amorphous Si2N2O with 1.7 NH2, 3.4 OH and 3.4 NH per nm², reaction O-H* + Hf(NEtMe)4 → O-Hf(NEtMe)3* + HNEtMe (Hf(NEtMe)4 = tetrakis(ethylmethylamido)hafnium), 1.18 nm² cell by r²SCAN+rVV10 (remark: its edge-sharing tetrahedra may be unusually reactive; one patch of a glass that a learned potential made; the slab has a lower form) → length of the new Hf-O bond in the product 1.98 Å